Crystal  Case  Functional  Remark  Result
gaseous GaH(OtBu)  name: (tert-butoxo)hydridogallium  binary-encounter-Bethe (BEB) theory on G0W0 levels//ωB97X-D3(BJ)  not checked against measurements  electron-impact ionization rate coefficient (Maxwellian electrons, kT = 2 eV) 5e-16 m³/s; electron-impact ionization rate coefficient (Maxwellian electrons, kT = 3 eV) 3.6e-15 m³/s; electron-impact ionization rate coefficient (Maxwellian electrons, kT = 5 eV) 2.3e-14 m³/s; electron-impact ionization rate coefficient (Maxwellian electrons, kT = 10 eV) 1.2e-13 m³/s
gaseous ZrI2  name: zirconium diiodide  binary-encounter-Bethe (BEB) theory on G0W0 levels//ωB97X-D3(BJ)  not checked against measurements  electron-impact ionization rate coefficient (Maxwellian electrons, kT = 2 eV) 1.4e-15 m³/s; electron-impact ionization rate coefficient (Maxwellian electrons, kT = 3 eV) 8.7e-15 m³/s; electron-impact ionization rate coefficient (Maxwellian electrons, kT = 5 eV) 4.3e-14 m³/s; electron-impact ionization rate coefficient (Maxwellian electrons, kT = 10 eV) 1.7e-13 m³/s
gaseous InH(OH)2  name: hydridodihydroxoindium  binary-encounter-Bethe (BEB) theory on G0W0 levels//ωB97X-D3(BJ)  not checked against measurements  electron-impact ionization rate coefficient (Maxwellian electrons, kT = 2 eV) 1.5e-16 m³/s; electron-impact ionization rate coefficient (Maxwellian electrons, kT = 3 eV) 1.4e-15 m³/s; electron-impact ionization rate coefficient (Maxwellian electrons, kT = 5 eV) 9.8e-15 m³/s; electron-impact ionization rate coefficient (Maxwellian electrons, kT = 10 eV) 5.4e-14 m³/s
gaseous IrH(CO)2  name: dicarbonylhydridoiridium  binary-encounter-Bethe (BEB) theory on G0W0 levels//ωB97X-D3(BJ)  not checked against measurements  electron-impact ionization rate coefficient (Maxwellian electrons, kT = 2 eV) 7.1e-16 m³/s; electron-impact ionization rate coefficient (Maxwellian electrons, kT = 3 eV) 4.4e-15 m³/s; electron-impact ionization rate coefficient (Maxwellian electrons, kT = 5 eV) 2.3e-14 m³/s; electron-impact ionization rate coefficient (Maxwellian electrons, kT = 10 eV) 1e-13 m³/s
gaseous Mg(vinyl)Cl  name: chloro(vinyl)magnesium  binary-encounter-Bethe (BEB) theory on Hartree-Fock orbitals with an ωB97M-V threshold  not checked against measurements  electron-impact ionization rate coefficient (Maxwellian electrons, kT = 2 eV) 3.6e-16 m³/s
gaseous RhI2  name: rhodium diiodide  binary-encounter-Bethe (BEB) theory on G0W0 levels//ωB97X-D3(BJ)  not checked against measurements; a ground state's spin is unsure  electron-impact ionization rate coefficient (Maxwellian electrons, kT = 2 eV) 9.2e-16 m³/s; electron-impact ionization rate coefficient (Maxwellian electrons, kT = 3 eV) 6.5e-15 m³/s; electron-impact ionization rate coefficient (Maxwellian electrons, kT = 5 eV) 3.6e-14 m³/s; electron-impact ionization rate coefficient (Maxwellian electrons, kT = 10 eV) 1.5e-13 m³/s
gaseous MgCp(iPr)  name: (cyclopentadienyl)(isopropyl)magnesium  binary-encounter-Bethe (BEB) theory on G0W0 levels//ωB97X-D3(BJ)  not checked against measurements  electron-impact ionization rate coefficient (Maxwellian electrons, kT = 2 eV) 1.1e-15 m³/s; electron-impact ionization rate coefficient (Maxwellian electrons, kT = 3 eV) 7.2e-15 m³/s; electron-impact ionization rate coefficient (Maxwellian electrons, kT = 5 eV) 4e-14 m³/s; electron-impact ionization rate coefficient (Maxwellian electrons, kT = 10 eV) 1.9e-13 m³/s
gaseous InCl2(dmae)  name: dichloro(2-dimethylaminoethoxo)indium  binary-encounter-Bethe (BEB) theory on G0W0 levels//ωB97X-D3(BJ)  not checked against measurements  electron-impact ionization rate coefficient (Maxwellian electrons, kT = 2 eV) 5.1e-16 m³/s; electron-impact ionization rate coefficient (Maxwellian electrons, kT = 3 eV) 4.6e-15 m³/s; electron-impact ionization rate coefficient (Maxwellian electrons, kT = 5 eV) 3.1e-14 m³/s; electron-impact ionization rate coefficient (Maxwellian electrons, kT = 10 eV) 1.7e-13 m³/s
gaseous TiMeF  name: fluoro(methyl)titanium  binary-encounter-Bethe (BEB) theory on G0W0 levels//ωB97X-D3(BJ)  not checked against measurements  electron-impact ionization rate coefficient (Maxwellian electrons, kT = 2 eV) 4.7e-16 m³/s; electron-impact ionization rate coefficient (Maxwellian electrons, kT = 3 eV) 2.8e-15 m³/s; electron-impact ionization rate coefficient (Maxwellian electrons, kT = 5 eV) 1.5e-14 m³/s; electron-impact ionization rate coefficient (Maxwellian electrons, kT = 10 eV) 6.7e-14 m³/s
gaseous Rh(OAc)2  name: bis(acetato)rhodium  binary-encounter-Bethe (BEB) theory on G0W0 levels//ωB97X-D3(BJ)  not checked against measurements  electron-impact ionization rate coefficient (Maxwellian electrons, kT = 2 eV) 4.7e-16 m³/s; electron-impact ionization rate coefficient (Maxwellian electrons, kT = 3 eV) 3.8e-15 m³/s; electron-impact ionization rate coefficient (Maxwellian electrons, kT = 5 eV) 2.6e-14 m³/s; electron-impact ionization rate coefficient (Maxwellian electrons, kT = 10 eV) 1.4e-13 m³/s
gaseous Rh(PMe3)  name: (trimethylphosphine)rhodium  binary-encounter-Bethe (BEB) theory on G0W0 levels//ωB97X-D3(BJ)  not checked against measurements  electron-impact ionization rate coefficient (Maxwellian electrons, kT = 2 eV) 2.7e-15 m³/s; electron-impact ionization rate coefficient (Maxwellian electrons, kT = 3 eV) 1.3e-14 m³/s; electron-impact ionization rate coefficient (Maxwellian electrons, kT = 5 eV) 5.4e-14 m³/s; electron-impact ionization rate coefficient (Maxwellian electrons, kT = 10 eV) 2.1e-13 m³/s
gaseous RuCl3  name: ruthenium trichloride  binary-encounter-Bethe (BEB) theory on G0W0 levels//ωB97X-D3(BJ)  not checked against measurements  electron-impact ionization rate coefficient (Maxwellian electrons, kT = 2 eV) 3.2e-16 m³/s; electron-impact ionization rate coefficient (Maxwellian electrons, kT = 3 eV) 3e-15 m³/s; electron-impact ionization rate coefficient (Maxwellian electrons, kT = 5 eV) 2.1e-14 m³/s; electron-impact ionization rate coefficient (Maxwellian electrons, kT = 10 eV) 1.1e-13 m³/s
gaseous CF3SO3H  name: trifluoromethanesulfonic acid  binary-encounter-Bethe (BEB) theory on G0W0 levels//ωB97X-D3(BJ)  not checked against measurements  electron-impact ionization rate coefficient (Maxwellian electrons, kT = 2 eV) 4.5e-17 m³/s; electron-impact ionization rate coefficient (Maxwellian electrons, kT = 3 eV) 6.5e-16 m³/s; electron-impact ionization rate coefficient (Maxwellian electrons, kT = 5 eV) 6.7e-15 m³/s; electron-impact ionization rate coefficient (Maxwellian electrons, kT = 10 eV) 5.1e-14 m³/s
gaseous SiPh(OMe)3  name: trimethoxy(phenyl)silane  binary-encounter-Bethe (BEB) theory on G0W0 levels//ωB97X-D3(BJ)  not checked against measurements  electron-impact ionization rate coefficient (Maxwellian electrons, kT = 2 eV) 7.5e-16 m³/s; electron-impact ionization rate coefficient (Maxwellian electrons, kT = 3 eV) 6e-15 m³/s; electron-impact ionization rate coefficient (Maxwellian electrons, kT = 5 eV) 3.9e-14 m³/s; electron-impact ionization rate coefficient (Maxwellian electrons, kT = 10 eV) 2.1e-13 m³/s
gaseous BH(NMe2)  name: (dimethylamido)hydridoboron  binary-encounter-Bethe (BEB) theory on G0W0 levels//ωB97X-D3(BJ)  not checked against measurements  electron-impact ionization rate coefficient (Maxwellian electrons, kT = 2 eV) 4.4e-16 m³/s; electron-impact ionization rate coefficient (Maxwellian electrons, kT = 3 eV) 2.7e-15 m³/s; electron-impact ionization rate coefficient (Maxwellian electrons, kT = 5 eV) 1.5e-14 m³/s; electron-impact ionization rate coefficient (Maxwellian electrons, kT = 10 eV) 7.6e-14 m³/s
gaseous HfCl3(OEt)  name: trichloro(ethoxo)hafnium  binary-encounter-Bethe (BEB) theory on Hartree-Fock orbitals with an ωB97M-V threshold  not checked against measurements  electron-impact ionization rate coefficient (Maxwellian electrons, kT = 2 eV) 2.4e-16 m³/s; electron-impact ionization rate coefficient (Maxwellian electrons, kT = 3 eV) 2.6e-15 m³/s